- tetragonal FeCoAl2 (I4/mmm): EAM (force field) energy per atom referenced to the P4/mmm-ordered phase with 33% unlike pairs -6.413 meV atom⁻¹